Calculated properties

| Formula | Case | Method | Remark | Result |
|---|---|---|---|---|
| methylated amorphous SiO2 with 2.8 × 10¹⁴ Si-CH3/cm² and 1.4 × 10¹⁴ OH/cm² (SiOCH model) | reaction O-H* + Ru(EtCp)2 → O-Ru(EtCp)* + EtCpH (Ru(EtCp)2 = bis(ethylcyclopentadienyl)ruthenium) at a full inhibitor layer of pivalic acid (bound by tBuCOOH + OH* → C5H9O2* + H2O; 0.7 per nm²), 1.45 nm² cell | optB88-vdW//r2SCAN+rVV10 | not checked against measurements; one patch of a glass that a learned potential made; the slab may have a lower form | transition-state energy referenced to the reactants at infinite separation 1.35 eV; ETS − EIS, with the adsorbed state as initial state (IS) 2.35 eV; change in transition-state energy due to the inhibitor (inhibited − uninhibited, most favorable site on each) 0.54 eV; reaction energy with the products still adsorbed, referenced to the separated reactants 0.53 eV; reaction energy between isolated reactants and isolated products 1.98 eV |
| TiN (100), bare | reaction [C4H9S]* + Ru(EtCp)(dmpd) → dmpd* + [C4H9S]Ru(EtCp) (Ru(EtCp)(dmpd) = (2,4-dimethylpentadienyl)(ethylcyclopentadienyl)ruthenium) at a full inhibitor layer of butanethiol (bound by BuSH → C4H9S* + ½ H2; 5.6 per nm²), 1.78 nm² cell | rev-vdW-DF2//r2SCAN+rVV10 | not checked against measurements; from a constrained structure, not a true saddle; the reference layer relaxed to a lower form | transition-state energy referenced to the reactants at infinite separation 8.37 eV; ETS − EIS, with the adsorbed state as initial state (IS) 8.77 eV |